Calculated properties

an O vacancy with added H near the interface of orthorhombic Hf0.5Zr0.5O2(100) on amorphous SiO2 (at a depth of 5.9 Å in orthorhombic Hf0.5Zr0.5O2, measured from interface 1) was studied in DFT-HSE06 (remark: one site in one model; a metastable level; the passivant doesn't stay bonded at the defect; a nearby site is lower; a lower state of another sort isn't counted; its depth differs with its charge; this method missed its lab check), where its CTL (+3/+2) relative to the o-Hf0.5Zr0.5O2 VBM equals 3.60 eV.
a V_O–2F complex near the o-Hf0.5Zr0.5O2(100)/a-Al2O3 interface (0.0 Å from interface 1 on the amorphous Al2O3 side) was studied in TASK (remark: one site in one model; a metastable level in HSE06; the glass itself may hold the carrier; includes a wider rearrangement of the stack; the same calculation in HSE06 missed its lab check), where its CTL (+1/0) relative to the o-Hf0.5Zr0.5O2 VBM equals 0.65 eV.